HSE06 predicts that a Si dangling bond with three Si back-bonds in the near-interface region of Si(001) covered by HfO$_2$ (0.7 Å into the Si from interface 2, the lower (001) face of Si against HfO2, total charge 0, reaction: Si-H + HF → Si-F + H2) (remark: one path at one site in one model; not checked against measurements) has an energy of the initial state relative to the neutral passivated site alone and HF in the gas of -0.40 eV, an energy of the transition state relative to the neutral passivated site alone and HF in the gas of 1.18 eV, an energy of the final state relative to the neutral passivated site alone and HF in the gas of -1.07 eV and a reaction energy from separated reactants to separated products of -1.19 eV.
HSE06 predicts that the (Ge)(O)(Si)Si dangling-bond center, with the DB on the central Si, near the SiO$_2$/Si$_{0.5}$Ge$_{0.5}$(001) interface (Si$_{0.5}$Ge$_{0.5}$ coherently strained to Si) (0.7 Å into the Si0.5Ge0.5 from interface 2, total charge 0, reaction: Si-H + HF → Si-F + H2) (remark: one path at one site in one model; not checked against measurements) has an energy of the initial state relative to the neutral passivated site alone and HF in the gas of 0.23 eV, an energy of the transition state relative to the neutral passivated site alone and HF in the gas of 1.54 eV and a reaction energy from separated reactants to separated products of -0.86 eV.